Computed values

Q: What does r²SCAN+U give for Mg3VO4 (P2/c)?
A: The net magnetization is 0.00 μB per atom.